DFT results

- S5Ta2 (space group C2/c, #15): r²SCAN lowest optical phonon at the zone centre (negative if imaginary) 48.31 cm⁻¹